P21/c Hf0.5Zr0.5O2 with 6.25% of the cations replaced by Al, charge-balanced by O vacancies at 1.56% site concentration (clamped to the polar phase's (111) plane at +1% biaxial strain, in its own lowest orientation, one quasi-random Hf15Zr15Al2O63 cell) was studied in r2SCAN+rVV10 (remark: the monoclinic phase is strongly distorted), where its crystal density equals 7.593 g/cm3 and its effective frequency of the polar phonons equals 230 cm⁻¹.
The reaction O-H* + MoO2Cl2 → O-MoO2Cl* + HCl at a full inhibitor layer of butylphosphonic acid (bound by BuPO3H2 + OH* → PC4H10O3* + H2O; 4.5 per nm²), less one molecule per cell, on hydroxylated m-ZrO2(-111) surface (4.5 bridging OH/nm²) (1.33 nm² cell, gas at 10 Pa) was studied in transition-state theory on optB88-vdW//r2SCAN+rVV10 (remark: not checked against measurements; from a constrained structure, not a true saddle; the reference layer relaxed to a lower form; with estimated vibrations), where its Arrhenius activation energy of the reaction from the adsorbed state at 400 °C equals 1.10 eV, its lg(k/s⁻¹) for the reaction starting from the adsorbed state, 400 °C equals 5.0 and its log10 of the probability of reaction per gas-surface collision at 400 °C equals -8.5.
Within B2GP-PLYP-D3(BJ)//ωB97X-D3(BJ), the gas-phase dissociative ionization e⁻ + TaF5(NHMe2) → TaF4(NHMe2) + F⁺ + 2 e⁻ (remark: not checked against measurements) is found to have a thermochemical threshold at 0 K of 23.72 eV.
the aqueous cleavage of the Si-Si bond of SiH2(OH)-SiH2BH3⁻ (a cluster model of boron-doped silicon) by HF2⁻ (3 further explicit waters, etchant at 1 mol/L, associative path) was studied in ωB97M-V/C-PCM//B3LYP-D4 (remark: this method missed its lab check; the change with temperature is unreliable; continuum solvation is poor at so high a charge), where its log₁₀(k_TST/s⁻¹) per bond (80 °C, [etchant] = 1 M) equals -9.8.
vacant O site near the boundary between Al2O3 and Al0.25Ga0.75N(0001) (2.7 Å into the amorphous Al2O3 from interface 1, the Ga face, (0001), of Al0.25Ga0.75N against Al2O3, at a site bonded to 4 Al) was studied in TASK (remark: one site in one model; a metastable level in HSE06; includes a wider rearrangement of the stack; the same calculation in HSE06 missed its lab check), where its energy of the +1/0 transition level relative to the valence-band edge of Al0.25Ga0.75N equals 2.62 eV.
Within DFT (PBEsol), diffusion of the Ge interstitial or interstitialcy along the Σ7 (321)[-111] symmetric tilt grain boundary in diamond-cubic Si (charge 0) (remark: not checked against measurements) is found to have an E_m along [-111] of 1.50 eV, an E_m along [1-45] of 1.50 eV, a lowest-direction migration energy relative to bulk of 0.99 eV and a migration barrier in the easiest direction minus the bulk's, plus the segregation energy of -1.09 eV.
the elementary step SiHCl* + * → SiH* + Cl* on NiSi2(111) with Si termination was studied in rev-vdW-DF2 (remark: this method missed its lab check), where its activation energy (E_a) relative to the adsorbed reactant state equals 0.27 eV.
Within transition-state theory on HSE06-D3(BJ)//r2SCAN+rVV10, the reaction Be (adatom) + Al (top layer) → Be (top layer) + Al (adatom) (an adatom's exchange into the top layer) on clean AlN (10-10) (1.23 nm² cell) (remark: not checked against measurements) is found to have a common logarithm of the reaction rate constant over the barrier (s⁻¹) at T = 1100 °C of 9.1, a common logarithm of the reaction rate constant over the barrier (s⁻¹) at T = 1350 °C of 9.7 and a common logarithm of the reaction rate constant over the barrier (s⁻¹) at T = 1600 °C of 10.2.
Within rev-vdW-DF2, MoF2 on the (321) surface of molybdenum (remark: this method missed its lab check; some starts fell apart, so it may be short-lived) is found to have a reaction energy of formation from solid molybdenum, gaseous HF and gaseous H2 of -2.44 eV.
Within BEEF-vdW on rescaled rev-vdW-DF2 geometries, C/CoSi(100) (Co–Si-terminated surface) (1.3 C atoms/nm², most stable site) (remark: the same calculation in rev-vdW-DF2 missed its lab check on pure metals; the clean slab may be magnetic) is found to have a C adsorption energy relative to gas-phase CH4 − 2 H2 (negative = exothermic) of 2.78 eV.
Within ωB97M-V//ωB97X-D3(BJ), the gas-phase ion-pair formation e⁻ + AlMe2(GeH3) → AlMe(GeH3)⁺ + CH3⁻ + e⁻ (remark: not checked against measurements) is found to have a thermochemical threshold at 0 K of 9.58 eV.
the dissociative attachment process e + GaF2Br → Br⁻ + GaF2 in the gas phase was studied in CCSD(T)//ωB97X-D3(BJ) (remark: not checked against measurements), where its thermochemical threshold at 0 K equals 0.34 eV.